Simulation summary

An In atom (bonded to 6 O at 2.17 to 2.29 Å) in amorphous indium-zinc oxide (2:1 In:Zn) (defect-free, quenched sample 3) was studied in LAK on r2SCAN geometries (remark: such values missed their lab check, which had only other elements; a learned potential made the glass), where its ¹¹⁵In quadrupole coupling C_Q (eQV_zz/h) equals 136 MHz.

Within LAK on r2SCAN geometries, an In atom (bonded to 6 O; 3.63 Å from the defect) at interstitial H (charge -1; as H on metal; nearest metals In at 1.9 Å, In at 2.0 Å, Ga at 3.2 Å, Ga at 3.2 Å and In at 3.5 Å) in amorphous In-Ga oxide (In:Ga = 1:2) (remark: such values missed their lab check, which had only other elements; a learned potential made the glass; usually not the lowest form at this charge; includes a lasting rearrangement of the glass) is found to have a ¹¹⁵In quadrupole coupling C_Q (eQV_zz/h) of -165 MHz.

An In atom (bonded to 6 O; 3.48 Å from the defect) at an O vacancy (charge +2; the missing O was bonded to 4 In; nearest metals In at 2.5 Å, In at 2.5 Å, In at 2.5 Å, In at 2.7 Å and In at 3.5 Å) in amorphous-phase In2O3 was studied in HSE06 on r2SCAN geometries (remark: such values missed their lab check, which had only other elements; a learned potential made the glass), where its ¹¹⁵In quadrupole coupling C_Q (eQV_zz/h) equals -118 MHz.

An In atom (bonded to 5 O at 2.01 to 2.35 Å) in amorphous indium gallium zinc oxide with an atomic ratio of In:Ga:Zn = 3:2:1 (defect-free, quenched sample 8) was studied in r2SCAN with semicore states (remark: such values missed their lab check, which had only other elements; a learned potential made the glass), where its ¹¹⁵In quadrupole coupling C_Q (eQV_zz/h) equals -326 MHz.

Within r²SCAN, an In atom (bonded to 6 O; to 7 O without the defect; 2.44 Å from the defect) at an O vacancy holding one H (charge +1; as H on metal; the missing O was bonded to 4 In; nearest metals In at 2.0 Å, In at 2.2 Å, In at 2.4 Å, In at 2.6 Å and In at 3.3 Å) in amorphous indium-gallium oxide (3:1 In:Ga) (remark: such values missed their lab check, which had only other elements; a learned potential made the glass) is found to have a ¹¹⁵In quadrupole coupling C_Q (eQV_zz/h) of -204 MHz and an EFG asymmetry parameter η of 0.83.

An In atom (bonded to 5 O at 2.06 to 2.32 Å) in amorphous indium gallium zinc oxide with an atomic ratio of In:Ga:Zn = 3:1:1 (defect-free, quenched sample 8) was studied in r2SCAN with semicore states (remark: such values missed their lab check, which had only other elements; a learned potential made the glass; the sign means little, as η is near 1), where its ¹¹⁵In quadrupole coupling C_Q (eQV_zz/h) equals -117 MHz.

An In atom (bonded to 5 O at 2.08 to 2.24 Å) in amorphous indium-zinc oxide (5:1 In:Zn) (defect-free, quenched sample 5) was studied in LAK on r2SCAN geometries (remark: such values missed their lab check, which had only other elements; a learned potential made the glass), where its ¹¹⁵In quadrupole coupling C_Q (eQV_zz/h) equals 197 MHz.

Within LAK on r2SCAN geometries, an In atom (neighbours O at 2.07, 2.07, 2.22 and 2.33 Å; H at 1.89 Å; nearest metal Zn at 3.08 Å; 1.89 Å from the defect) at an O vacancy holding two H (charge 0; as two H on metals; the missing O was bonded to 2 In and 2 Zn; nearest metals Zn at 2.0 Å, In at 2.1 Å, Zn at 2.5 Å, In at 2.7 Å and In at 3.4 Å) in amorphous indium-zinc oxide (1:1 In:Zn) (remark: such values missed their lab check, which had only other elements; a learned potential made the glass; the structure isn't a minimum in HSE06) is found to have a ¹¹⁵In quadrupole coupling C_Q (eQV_zz/h) of -283 MHz and an EFG asymmetry parameter η of 0.72.

An In atom (bonded to 5 O; 3.74 Å from the defect) (the higher in coupling of 2 such) at an O vacancy holding two H (charge 0; as two H on metals; the missing O was bonded to 2 In and 1 Ga; nearest metals Ga at 1.9 Å, In at 2.0 Å, In at 2.1 Å, In at 3.4 Å and In at 3.8 Å) in amorphous indium-gallium oxide (2:1 In:Ga) was studied in LAK on r2SCAN geometries (remark: such values missed their lab check, which had only other elements; a learned potential made the glass; the structure isn't a minimum in HSE06; includes a lasting rearrangement of the glass; the sign means little, as η is near 1), where its ¹¹⁵In quadrupole coupling C_Q (eQV_zz/h) equals 352 MHz.

Within LAK on r2SCAN geometries, an In atom (bonded to 5 O at 2.06 to 2.33 Å) in amorphous indium gallium zinc oxide with an atomic ratio of In:Ga:Zn = 4:1:1 (defect-free, quenched sample 7) (remark: such values missed their lab check, which had only other elements; a learned potential made the glass) is found to have a ¹¹⁵In quadrupole coupling C_Q (eQV_zz/h) of -199 MHz.

An In atom (bonded to 6 O at 2.12 to 2.50 Å) (the higher in coupling of 2 such) in amorphous indium gallium zinc oxide with an atomic ratio of In:Ga:Zn = 10:1:1 (defect-free, quenched sample 6) was studied in r2SCAN with semicore states (remark: such values missed their lab check, which had only other elements; a learned potential made the glass), where its ¹¹⁵In quadrupole coupling C_Q (eQV_zz/h) equals 165 MHz.

Within HSE06 on r2SCAN geometries, an In atom (bonded to 5 O; to 6 O without the defect; 3.44 Å from the defect) at an O vacancy with one H 3.4 Å away (charge -1; as H on metal; the missing O was bonded to 3 In and 1 Ga; the metals nearest to the vacant site are In at 1.5 Å, In at 2.0 Å, Ga at 2.2 Å, In at 3.3 Å and Ga at 3.6 Å) in amorphous In-Ga oxide (In:Ga = 1:1) (remark: such values missed their lab check, which had only other elements; a learned potential made the glass; metals trap two of the electrons, and in HSE06 such forms are almost never as stable as charge +1) is found to have a ¹¹⁵In quadrupole coupling C_Q (eQV_zz/h) of 328 MHz.

Within LAK on r2SCAN geometries, an In atom (bonded to 5 O; 3.96 Å from the defect) at an O vacancy (charge 0; the missing O was bonded to 1 In and 2 Ga; nearest metals Ga at 1.6 Å, Ga at 1.6 Å, In at 2.3 Å, Ga at 3.5 Å and Ga at 3.8 Å) in amorphous indium gallium zinc oxide with an atomic ratio of In:Ga:Zn = 2:3:1 (remark: such values missed their lab check, which had only other elements; a learned potential made the glass) is found to have a ¹¹⁵In quadrupole coupling C_Q (eQV_zz/h) of -303 MHz.

An In atom (bonded to 6 O at 2.12 to 2.30 Å) in amorphous indium gallium zinc oxide with an atomic ratio of In:Ga:Zn = 1:4:1 (defect-free, quenched sample 8) was studied in LAK on r2SCAN geometries (remark: such values missed their lab check, which had only other elements; a learned potential made the glass), where its ¹¹⁵In quadrupole coupling C_Q (eQV_zz/h) equals -198 MHz.

Within r²SCAN, an In atom (bonded to 5 O and 1 H; to 6 O without the defect; 2.06 Å from the defect) at an O vacancy holding one H (charge -1; as H on metal; the missing O was bonded to 2 In and 2 Zn; nearest metals Zn at 1.9 Å, In at 2.1 Å, Zn at 2.4 Å, In at 2.5 Å and Zn at 2.9 Å) in amorphous indium-zinc oxide (1:2 In:Zn) (remark: such values missed their lab check, which had only other elements; a learned potential made the glass; it may ionize in a larger cell; metals trap two of the electrons, and in HSE06 such forms are almost never as stable as charge +1; includes a lasting rearrangement of the glass; the sign means little, as η is near 1) is found to have a ¹¹⁵In quadrupole coupling C_Q (eQV_zz/h) of 152 MHz and an EFG asymmetry parameter η of 0.90.